Simulation summary

RPBE ΔSCF on r2SCAN+rVV10 geometries run on clean Rh(111) surface, Cl atom (bonded to W; one of 2 alike) of intact adsorbed WCl6, coverage 1.01 per nm² (remark: not checked against measurements; at best metastable, as a reacted form is lower; a charge-transfer final state, so the main line may lie higher) finished: Cl 2p3/2 BE shift (after adding the work function of the surface without adsorbates, reference: Cl attached to W in WCl₆ vapor) = -3.05 eV
RPBE ΔSCF on r2SCAN+rVV10 geometries run on clean Ta(110) surface, Cl atom (bonded to 4 Ta of the surface) of reacted WCl5 (split into ClW (on Ta) and 4 × Cl (on Ta)), coverage 0.81 per nm² (remark: not checked against measurements; other products may be lower) finished: Cl 2p3/2 BE shift (after adding the work function of the surface without adsorbates, reference: Cl attached to H in HCl vapor) = -2.82 eV
PBEsol ΔSCF on r2SCAN+rVV10 geometries run on O-precovered Ru(0001) (0.25 ML, hcp sites, 2×2), Cl atom (in Cl3Si; bonded to Si; Cl-Si 2.05 Å) of the adsorbed product of the step Si2Cl6 → SiCl3* + SiCl3* (SiCl3 = trichlorosilyl), coverage 0.99 per nm² (remark: not checked against measurements; the product may have lower forms) finished: Cl 2p3/2 BE shift (after adding the work function of the surface without adsorbates, reference: Cl attached to Si in Si₂Cl₆ vapor) = -1.80 eV
r2SCAN ΔSCF on r2SCAN+rVV10 geometries run on bare 4H-SiC(11-20), Cl atom (in Cl3Si; bonded to Si; one of 2 alike) of reacted SiCl4 (split into Cl3Si (on C and Si) and Cl (on Si)), coverage 0.93 per nm² (remark: not checked against measurements; other products may be lower) finished: Cl 2p3/2 binding energy shift relative to Cl bonded to Si in gas-phase SiCl₄ = -1.06 eV, initial-state contribution to the Cl 2p3/2 core-level shift relative to Cl bonded to Si in gas-phase SiCl₄ = 0.48 eV, final-state effect on the Cl 2p3/2 core-electron binding energy shift from Cl bonded to Si in gaseous SiCl₄ = -1.54 eV
RPBE ΔSCF on r2SCAN+rVV10 geometries run on W(110) slab with a p(2×1) array of O adatoms in threefold-coordinated hollows (½ monolayer), Cl atom (in ClMoO2; bonded to Mo) of the adsorbed product of the step MoO2Cl2 → MoO2Cl* + Cl*, coverage 0.88 per nm² (remark: not checked against measurements; the product may have lower forms) finished: Cl 2p3/2 BE shift (after adding the work function of the surface without adsorbates, reference: Cl attached to Mo in MoO₂Cl₂ vapor) = -3.32 eV
HSE06 ΔSCF on r2SCAN+rVV10 geometries run on bare AlN(10-10), Cl atom (in Cl4Ta; bonded to Ta, and to Al of the surface; one of 3 alike) of reacted TaCl5 (split into Cl4Ta (on Al and N) and Cl (on Al)), coverage 1.08 per nm² (remark: not checked against measurements; other products may be lower) finished: Cl 2p3/2 core-level shift vs. the mean of the 5 Cl atoms bonded to Ta in gas-phase TaCl₅ = -1.44 eV
r2SCAN ΔSCF on r2SCAN+rVV10 geometries run on α-cristobalite SiO2(101) with 4.9 single silanols per nm², Cl atom (in ClOV; bonded to V) of the adsorbed product of the step O-VOCl2* + H → O-VOCl* + HCl (earlier: VOCl3 binds at O-H and loses Cl as HCl), coverage 0.61 per nm² (remark: not checked against measurements; the product may have lower forms) finished: Cl 2p3/2 binding energy shift relative to Cl bonded to V in gas-phase VOCl₃ = -1.78 eV, initial-state contribution to the Cl 2p3/2 core-level shift relative to Cl bonded to V in gas-phase VOCl₃ = -1.40 eV, final-state effect on the Cl 2p3/2 core-electron binding energy shift from Cl bonded to V in gaseous VOCl₃ = -0.38 eV
PBEsol ΔSCF on r2SCAN+rVV10 geometries run on clean Ir(111) surface, Cl atom (bonded to In) of intact adsorbed InCl3, coverage 0.98 per nm² (remark: not checked against measurements; at best metastable, as a reacted form is lower; a charge-transfer final state, so the main line may lie higher) finished: Cl 2p3/2 BE shift (after adding the work function of the surface without adsorbates, reference: Cl attached to In in InCl₃ vapor) = -2.51 eV
HSE06 ΔSCF on r2SCAN+rVV10 geometries run on Si(100)-(2×1) with one OH and one H coadsorbed on each dimer in a non-alternating arrangement along the row, Cl atom (in Cl2Si; bonded to Si; one of 2 alike) of reacted SiCl2 (turned into Cl2HOSi (with OH from the slab, on Si)), coverage 0.85 per nm² (remark: not checked against measurements; the surface is metastable, as it has a lower form; other products may be lower) finished: Cl 2p3/2 binding energy shift relative to Cl bonded to Si in gas-phase SiCl₂ = -1.93 eV
r2SCAN ΔSCF on r2SCAN+rVV10 geometries run on hydroxylated α-Al2O3(1-102), with 4.1 terminal OH and 4.1 bridging OH per nm², Cl atom (bonded to Al of the surface; accepting 2 H bonds from O) of reacted SiCl4 (split into Cl3Si (on O) and Cl (on Al)), coverage 0.82 per nm² (remark: not checked against measurements; other products may be lower) finished: Cl 2p3/2 binding energy shift relative to Cl bonded to Si in gas-phase SiCl₄ = -2.77 eV, initial-state contribution to the Cl 2p3/2 core-level shift relative to Cl bonded to Si in gas-phase SiCl₄ = -1.65 eV, final-state effect on the Cl 2p3/2 core-electron binding energy shift from Cl bonded to Si in gaseous SiCl₄ = -1.12 eV
r2SCAN ΔSCF on r2SCAN+rVV10 geometries run on am-InGaZnO₄ with a surface OH concentration of 6.9 per nm², Cl atom (in ClHInO; bonded to In; accepting an H bond from O) of the adsorbed product of the step O-InCl2* + H2O → O-InCl(OH)* + HCl (earlier: InCl3 monomer binds at O-H and loses Cl as HCl), coverage 0.86 per nm² (remark: not checked against measurements; one small patch, and a learned potential made the glass; the surface is metastable, as it has a lower form; the product may have lower forms) finished: Cl 2p3/2 binding energy shift relative to Cl bonded to In in gas-phase InCl₃ = -2.40 eV, initial-state contribution to the Cl 2p3/2 core-level shift relative to Cl bonded to In in gas-phase InCl₃ = -1.34 eV, final-state effect on the Cl 2p3/2 core-electron binding energy shift from Cl bonded to In in gaseous InCl₃ = -1.06 eV
r2SCAN ΔSCF on r2SCAN+rVV10 geometries run on clean wurtzite ZnO(10-10), Cl atom (bonded to Hf, and to Zn of the surface; one of 4 alike) of intact adsorbed HfCl4, coverage 0.75 per nm² (remark: not checked against measurements) finished: Cl 2p3/2 binding energy shift relative to Cl bonded to Hf in gas-phase HfCl₄ = -1.80 eV, initial-state contribution to the Cl 2p3/2 core-level shift relative to Cl bonded to Hf in gas-phase HfCl₄ = -0.46 eV, final-state effect on the Cl 2p3/2 core-electron binding energy shift from Cl bonded to Hf in gaseous HfCl₄ = -1.34 eV
HSE06 ΔSCF on r2SCAN+rVV10 geometries run on hydroxylated m-HfO₂(-111) with terminal and bridging OH coverages of 2.3 and 2.3 nm⁻², Cl atom (bonded to Ta, and to Hf of the surface; Cl-Ta 2.48 Å, Cl-surface Hf 2.62 Å) of intact adsorbed TaCl5, coverage 0.76 per nm² (remark: not checked against measurements; a bond of the surface opens) finished: Cl 2p3/2 core-level shift vs. the mean of the 5 Cl atoms bonded to Ta in gas-phase TaCl₅ = -1.72 eV
r2SCAN ΔSCF on r2SCAN+rVV10 geometries run on NH/TiN(111) (1 ML, bulk-continuation N sites), Cl atom (in Cl3Si; bonded to Si; accepting 2 H bonds from N; one of 3 alike) of the adsorbed product of the step N-H* + SiCl4 → N-SiCl3* + HCl, coverage 1.08 per nm² (remark: not checked against measurements; an idealized termination; the product may have lower forms) finished: Cl 2p3/2 BE shift (after adding the work function of the surface without adsorbates, reference: Cl attached to Si in SiCl₄ vapor) = -3.71 eV, Cl 2p3/2 BE shift, initial-state part (adsorbate-free surface WF added, reference: Cl bonded to Si in gas-phase SiCl₄) = -1.80 eV, Cl 2p3/2 BE shift due to final-state effects, referenced to Cl bound to Si in SiCl₄ vapor (WF of the adsorbate-free surface added to the BE) = -1.91 eV
RPBE ΔSCF on r2SCAN+rVV10 geometries run on bare Mo(110), Cl atom (bonded to 3 Mo of the surface; one of 4 alike) of reacted GeCl4 (split into Ge (on Mo) and 4 × Cl (on Mo)), coverage 0.89 per nm² (remark: not checked against measurements; other products may be lower) finished: Cl 2p3/2 BE shift (after adding the work function of the surface without adsorbates, reference: Cl attached to Ge in GeCl₄ vapor) = -2.63 eV
HSE06 ΔSCF on r2SCAN+rVV10 geometries run on ZrO₂(-111) (monoclinic, clean surface), Cl atom (in Cl2P; bonded to P, and to Zr of the surface; one of 2 alike) of reacted PCl3 (split into Cl2P (on O and Zr) and Cl (on Zr)), coverage 0.75 per nm² (remark: not checked against measurements; other products may be lower) finished: Cl 2p3/2 binding energy shift relative to Cl bonded to P in gas-phase PCl₃ = -1.66 eV
PBEsol ΔSCF on r2SCAN+rVV10 geometries run on hydroxylated bixbyite In₂O₃(111) surface with 3.4 bridging OH groups per nm², Cl atom (in Cl3Hf; bonded to Hf; accepting an H bond from O; one of 2 alike) of reacted HfCl4 (split into Cl3Hf (on In and O) and Cl (on In)), coverage 0.56 per nm² (remark: not checked against measurements; other products may be lower) finished: Cl 2p3/2 binding energy shift relative to Cl bonded to Hf in gas-phase HfCl₄ = -3.40 eV
PBEsol ΔSCF on r2SCAN+rVV10 geometries run on clean InP(110) surface, Cl atom (in Cl3Si; bonded to Si; Cl-Si 2.03 Å; one of 4 alike) of the adsorbed product of the step Si2Cl6 → SiCl3* + SiCl3* (SiCl3 = trichlorosilyl), coverage 0.68 per nm² (remark: not checked against measurements; the product may have lower forms) finished: Cl 2p3/2 binding energy shift relative to Cl bonded to Si in gas-phase Si₂Cl₆ = -1.43 eV
PBEsol ΔSCF on r2SCAN+rVV10 geometries run on bare β-Si₃N₄ (0001) surface, Cl atom (bonded to N of the surface) of reacted ClF3 (split into Cl (on N) and 3 × F (on Si)), coverage 0.67 per nm² (remark: not checked against measurements; the surface is metastable, as it has a lower form; other products may be lower; less sure, as electrons probably drifted into a level that the hole pulls down) finished: Cl 2p3/2 binding energy shift relative to Cl bonded to 3 F in gas-phase ClF₃ = -6.36 eV
PBEsol ΔSCF on r2SCAN+rVV10 geometries run on bare β-Ga2O3(010), Cl atom (in Cl3Ti; bonded to Ti, and to Ga of the surface; one of 2 alike) of the adsorbed product of the step TiCl4 → TiCl3* + Cl*, coverage 0.73 per nm² (remark: not checked against measurements; the surface is metastable, as it has a lower form; the product may have lower forms) finished: Cl 2p3/2 binding energy shift relative to Cl bonded to Ti in gas-phase TiCl₄ = -0.89 eV
HSE06 ΔSCF on r2SCAN+rVV10 geometries run on bare hexagonal La₂O₃(0001) surface, Cl atom (bonded to Hf) of intact adsorbed HfCl4, coverage 0.83 per nm² (remark: not checked against measurements; a little less sure, as it converged slowly) finished: Cl 2p3/2 binding energy shift relative to Cl bonded to Hf in gas-phase HfCl₄ = -2.78 eV
r2SCAN ΔSCF on r2SCAN+rVV10 geometries run on bare C54-TiSi2(001), Cl atom (in Cl4W; bonded to W, and to Ti of the surface; one of 4 alike) of reacted WCl5 (split into Cl4W (on Si and Ti) and Cl (on Ti)), coverage 0.64 per nm² (remark: not checked against measurements; the thin slab distorts; the surface is metastable, as it has a lower form; other products may be lower) finished: Cl 2p3/2 BE shift (after adding the work function of the surface without adsorbates, reference: Cl attached to H in HCl vapor) = -4.73 eV, Cl 2p3/2 BE shift, initial-state part (adsorbate-free surface WF added, reference: Cl bonded to H in gas-phase HCl) = -0.67 eV, Cl 2p3/2 BE shift due to final-state effects, referenced to Cl bound to H in HCl vapor (WF of the adsorbate-free surface added to the BE) = -4.06 eV
r2SCAN ΔSCF on r2SCAN+rVV10 geometries run on hydroxylated anatase TiO₂(001) surface (4.7 terminal OH/nm²), Cl atom (in ClH2Si; bonded to Si) of the adsorbed product of the step O-H* + SiH2Cl2 → O-SiH2Cl* + HCl, coverage 0.78 per nm² (remark: not checked against measurements; the real surface's full reconstruction is left out; the product may have lower forms) finished: Cl 2p3/2 binding energy shift relative to Cl bonded to Si in gas-phase SiH₂Cl₂ = -1.35 eV, initial-state contribution to the Cl 2p3/2 core-level shift relative to Cl bonded to Si in gas-phase SiH₂Cl₂ = -0.26 eV, final-state effect on the Cl 2p3/2 core-electron binding energy shift from Cl bonded to Si in gaseous SiH₂Cl₂ = -1.09 eV
r2SCAN ΔSCF on r2SCAN+rVV10 geometries run on clean Cu(111) surface, Cl atom (bonded to 3 Cu of the surface) of the adsorbed product of the step AlCl3 → AlCl2* + Cl*, coverage 1.14 per nm² (remark: not checked against measurements; the product may have lower forms) finished: Cl 2p3/2 BE shift (after adding the work function of the surface without adsorbates, reference: Cl attached to Al in AlCl₃ vapor) = -3.28 eV, Cl 2p3/2 BE shift, initial-state part (adsorbate-free surface WF added, reference: Cl bonded to Al in gas-phase AlCl₃) = 0.14 eV, Cl 2p3/2 BE shift due to final-state effects, referenced to Cl bound to Al in AlCl₃ vapor (WF of the adsorbate-free surface added to the BE) = -3.42 eV